Computed values

TiWAl₂Sn₂ (#9) / DFT-PBEsol (remark: doubtful: the cell and its end members may not have kept one structure) / mixing energy relative to TiWSn₄ and TiWAl₄ in the Fdd2 structure: 22.61 meV/atom
KNa4CuSb2 (R-3m), Ge substituting for Sb, 1 in 8 / PBEsol+D3 (remark: doubtful) / total spin magnetic moment of the cell: 0.247 μ_B / largest atomic spin magnetic moment: 0.095 μ_B
(110)-oriented hafnium(IV) silicate surface (#216), 11.7 Å thick film / PBE0@PBE / calculated E_g^dir: 3.357 eV
GeSi2C2Sn (Cm) / PET-OMat-S (machine-learned potential) / bulk elastic modulus: 118 GPa
novgorodovaite (CaCH₂O₃Cl), Br substituting for Cl (Br_{Cl}), substituted fraction x = 1/4 / PW91 / calculated largest E_g near the Fermi energy: 3.321 eV / calculated energy gap between occupied and unoccupied states: 3.321 eV
(112̄0)-oriented w-boron nitride surface (#186), 6.4 Å thick film / HSE06@PBE / ionisation energy: 7.36 eV
Ag₃W (#225) / EAM (force field) / bulk elastic modulus: 142 GPa
(110)-oriented zinc-blende carborundum surface, H-terminated 4.6 Å slab / HSE06@PBE / calculated band gap: 3.70 eV; vs experiment: bulk SiC (β (cubic, 3C), F-43m): band gap 2.3 eV
(112̄0)-oriented WMoN₂ surface (#156), 8.7 Å thick film / DFT-PBEsol / E_vac − E_F: 4.24 eV
GeSi₄C (#156), neutral missing Si atom (v_{Si}) (site 3 of 4), 24-atom host supercell / r2SCAN+rVV10 / D(E) averaged from about 0.4 eV below to about 0.4 eV above E_F: 0.174 states/eV per atom
GeSi₅N₈ (#82), neutral missing N atom (v_{N}) (next to 1 Ge and 2 Si), 28-atom host supercell / DFT-HSE06 / calculated largest E_g near the Fermi energy: 1.564 eV / calculated energy gap between occupied and unoccupied states: 1.222 eV / total spin magnetic moment of the cell: 1 μ_B / largest atomic spin magnetic moment: 0.176 μ_B
ScIn₂AlN₄, film with its surfaces parallel to the (010) planes, roughly 8 angstroms thick, using the ordered phase's crystallographic axes, outermost nitrogen atoms replaced by phosphorus / DFT-PBEsol / nearest-neighbor distance averaged over all atoms: 2.018 angstrom / geometric thickness (center to center of the outermost atoms): 8.446 angstrom / nearest-neighbour separation between a substitutional atom and the host film: 2.356 angstrom